DFT-PBE run on BaCd2P2 (P-3m1) finished: shear modulus (Hill average) = 32.16 GPa, Young's modulus (Hill average) = 79.75 GPa, elastic constant C11 = 99.80 GPa, elastic constant C12 = 27.69 GPa, elastic constant C13 = 28.77 GPa